Calculated properties

compound; case; theory; remark; shortest hydrogen bond donated by surface O-H groups, H···N distance [Å]
HNMe2 adsorbed on AlN(0001), with OH on three in four of the top Al atoms and H2O on the rest; molecularly adsorbed at 1.00 per nm²; r2SCAN+rVV10; "the slab has an unscreened polarization field; the surface is metastable, as it has a lower form; at best metastable, as a reacted form is lower in r2SCAN+rVV10"; 1.70